{"formula": "orthorhombic Zr3Sc3Sn2", "sg": "Fmmm", "xc": "BLYP", "cell volume per atom [Å³ per atom]": 23.4}